Calculated properties

At the r2SCAN+rVV10 level, P21/c-HfO2 (epitaxially strained to the (111) plane of the polar phase at -3% biaxial strain, in its own lowest-energy orientation) (remark: the monoclinic phase is strongly distorted) shows a mean Hf charge state from Bader partitioning, positive for electron loss of 2.72 e and a mean O charge state from Bader partitioning, positive for electron loss of -1.36 e.

At the r2SCAN+rVV10 level, Hf0.5Zr0.5O2 (Pca2₁) ((111)-oriented film at -1% biaxial strain, single Hf16Zr16O64 special quasirandom structure) shows a mean Hf charge state from Bader partitioning, positive for electron loss of 2.73 e, a mean Zr charge state from Bader partitioning, positive for electron loss of 2.69 e and a mean O charge state from Bader partitioning, positive for electron loss of -1.36 e.